Calculated properties

1. bare W(110) versus amorphous Si3N4 with 4.3 NH2 and 4.3 NH per nm², initial uptake of WF6 with no inhibitor, precursor at 10 Pa: transition-state theory on optB88-vdW//r2SCAN+rVV10 (no better than guessing on published processes) (remark: r2SCAN+rVV10 missed its lab check on sticking probabilities; first steps on ideal surfaces, not a film's selectivity; one patch of a glass that a learned potential made; the slab has a lower form; this approach missed its lab check on selectivity) lg of the substrate-to-substrate uptake rate ratio, W(110) divided by Si3N4, T = 250 °C 0.0, lg of the substrate-to-substrate uptake rate ratio, W(110) divided by Si3N4, T = 400 °C 0.3, lg of the substrate-to-substrate uptake rate ratio, W(110) divided by Si3N4, T = 550 °C 0.5